| compound | space group | case | method | result |
|---|---|---|---|---|
| MgMnSb | Pnma | 121Sb Mössbauer parameters | DFT-r2SCAN | Sb IS vs. InSb 1.85 mm/s; quadrupolar coupling constant at the Sb nucleus -2.99 mm/s; V_zz(Sb) 6.82 ×10²¹ V/m²; electric field gradient asymmetry η at the antimony nucleus 0.37 |
| Ba2AlSbTe5 | Pnma | 121Sb Mössbauer spectrum | r2SCAN+rVV10 | Sb IS vs. InSb -4.83 mm/s; quadrupolar coupling constant at the Sb nucleus 6.51 mm/s; V_zz(Sb) -14.8 ×10²¹ V/m²; electric field gradient asymmetry η at the antimony nucleus 0.42 |
| PbSbO2Br | Cmcm | 121Sb Mössbauer parameters | DFT-r2SCAN | Sb IS vs. InSb -4.43 mm/s; quadrupolar coupling constant at the Sb nucleus 11.99 mm/s; V_zz(Sb) -27.3 ×10²¹ V/m²; electric field gradient asymmetry η at the antimony nucleus 0.21 |
| CaAu4Sb | F-43m | 121Sb Mössbauer parameters | DFT-r2SCAN | Sb IS vs. InSb -3.51 mm/s; quadrupolar coupling constant at the Sb nucleus 0.00 mm/s |
| Ca3Ni6Sb4As2 | Immm | 121Sb Mössbauer parameters | DFT-r2SCAN | Sb IS vs. InSb 1.26 mm/s; quadrupolar coupling constant at the Sb nucleus -9.71 mm/s; V_zz(Sb) 22.2 ×10²¹ V/m²; electric field gradient asymmetry η at the antimony nucleus 0.12 |
| ScPd2Sb | Fm-3m | 121Sb Mössbauer parameters | DFT-r2SCAN | Sb IS vs. InSb 2.09 mm/s; quadrupolar coupling constant at the Sb nucleus 0.00 mm/s |
| SrCuSbSe3 | P2_1/m | 121Sb Mössbauer parameters | r2SCAN+rVV10 | Sb IS vs. InSb -8.44 mm/s; quadrupolar coupling constant at the Sb nucleus 2.43 mm/s; V_zz(Sb) -5.55 ×10²¹ V/m²; electric field gradient asymmetry η at the antimony nucleus 0.22 |
| cubic cesium antimonide | - | 121Sb Mössbauer parameters | r2SCAN+rVV10 | Sb IS vs. InSb 0.79 mm/s; quadrupolar coupling constant at the Sb nucleus 0.00 mm/s |
| HgBiSb | P2_1/m | 121Sb Mössbauer parameters | r2SCAN+rVV10 | Sb IS vs. InSb -2.69 mm/s; quadrupolar coupling constant at the Sb nucleus 2.35 mm/s; V_zz(Sb) -5.37 ×10²¹ V/m²; electric field gradient asymmetry η at the antimony nucleus 0.77 |
| Ag6Au5Sb | Immm | 121Sb Mössbauer parameters | DFT-r2SCAN | Sb IS vs. InSb -1.98 mm/s; quadrupolar coupling constant at the Sb nucleus 2.18 mm/s; V_zz(Sb) -4.96 ×10²¹ V/m²; electric field gradient asymmetry η at the antimony nucleus 0.23 |
| Sr4BiSbN | Cmcm | 121Sb Mössbauer spectrum | r2SCAN+rVV10 | Sb IS vs. InSb 1.19 mm/s; quadrupolar coupling constant at the Sb nucleus 0.78 mm/s; V_zz(Sb) -1.78 ×10²¹ V/m²; electric field gradient asymmetry η at the antimony nucleus 0.00 |
| KHgSbSe3 | P2_1/m | 121Sb Mössbauer parameters | r2SCAN+rVV10 | Sb IS vs. InSb -7.10 mm/s; quadrupolar coupling constant at the Sb nucleus 6.78 mm/s; V_zz(Sb) -15.5 ×10²¹ V/m²; electric field gradient asymmetry η at the antimony nucleus 0.01 |
| Ti10Sn3Sb3 | P-62m | 121Sb Mössbauer parameters | DFT-r2SCAN | Sb IS vs. InSb 2.08 mm/s; quadrupolar coupling constant at the Sb nucleus 5.58 mm/s; V_zz(Sb) -12.7 ×10²¹ V/m²; electric field gradient asymmetry η at the antimony nucleus 0.48 |
| Ba4AuSb2 | R-3m | 121Sb Mössbauer parameters | r2SCAN+rVV10 | Sb IS vs. InSb 1.04 mm/s; quadrupolar coupling constant at the Sb nucleus -0.05 mm/s; V_zz(Sb) 0.12 ×10²¹ V/m²; electric field gradient asymmetry η at the antimony nucleus 0.00 |
| Li2PuSbS4 | P2/m | 121Sb Mössbauer parameters | DFT-r2SCAN | Sb IS vs. InSb -9.01 mm/s; quadrupolar coupling constant at the Sb nucleus -0.92 mm/s; V_zz(Sb) 2.09 ×10²¹ V/m² |
| Ca3Pt8Sb | R3m | 121Sb Mössbauer parameters | DFT-r2SCAN | Sb IS vs. InSb -2.42 mm/s; quadrupolar coupling constant at the Sb nucleus -0.52 mm/s; V_zz(Sb) 1.19 ×10²¹ V/m²; electric field gradient asymmetry η at the antimony nucleus 0.00 |
| SbOF3 | Imma | 121Sb Mössbauer spectrum | r2SCAN+rVV10 | Sb IS vs. InSb 7.67 mm/s; quadrupolar coupling constant at the Sb nucleus -16.43 mm/s; V_zz(Sb) 37.5 ×10²¹ V/m²; electric field gradient asymmetry η at the antimony nucleus 0.38 |
| Pd2SbTe2 | P6_3/mmc | 121Sb Mössbauer parameters | r2SCAN+rVV10 | Sb IS vs. InSb -0.86 mm/s; quadrupolar coupling constant at the Sb nucleus -6.93 mm/s; V_zz(Sb) 15.8 ×10²¹ V/m²; electric field gradient asymmetry η at the antimony nucleus 0.00 |
| hexagonal lithium antimonide | - | 121Sb Mössbauer parameters | DFT-r2SCAN | Sb IS vs. InSb 2.03 mm/s; quadrupolar coupling constant at the Sb nucleus -1.42 mm/s; V_zz(Sb) 3.24 ×10²¹ V/m²; electric field gradient asymmetry η at the antimony nucleus 0.00 |
| Ti4GaSb | P4/mcc | 121Sb Mössbauer spectrum | DFT-r2SCAN | Sb IS vs. InSb 1.58 mm/s; quadrupolar coupling constant at the Sb nucleus -11.36 mm/s; V_zz(Sb) 25.9 ×10²¹ V/m²; electric field gradient asymmetry η at the antimony nucleus 0.00 |
| tetragonal Heusler Rh2FeSb | - | 121Sb Mössbauer parameters | DFT-r2SCAN | Sb IS vs. InSb 3.41 mm/s; quadrupolar coupling constant at the Sb nucleus 1.24 mm/s; V_zz(Sb) -2.82 ×10²¹ V/m²; electric field gradient asymmetry η at the antimony nucleus 0.00 |
| Sc5SbTe4 | Immm | 121Sb Mössbauer parameters | r2SCAN+rVV10 | Sb IS vs. InSb 1.66 mm/s; quadrupolar coupling constant at the Sb nucleus -1.13 mm/s; V_zz(Sb) 2.57 ×10²¹ V/m²; electric field gradient asymmetry η at the antimony nucleus 0.33 |
| LaRhPdSnSb | P4/nmm | 121Sb Mössbauer parameters | DFT-r2SCAN | Sb IS vs. InSb 1.84 mm/s; quadrupolar coupling constant at the Sb nucleus -0.45 mm/s; V_zz(Sb) 1.03 ×10²¹ V/m²; electric field gradient asymmetry η at the antimony nucleus 0.00 |
| CuSbBO5 | C2/c | 121Sb Mössbauer spectrum | DFT-r2SCAN | Sb IS vs. InSb 8.65 mm/s; quadrupolar coupling constant at the Sb nucleus 3.62 mm/s; V_zz(Sb) -8.25 ×10²¹ V/m²; electric field gradient asymmetry η at the antimony nucleus 0.77 |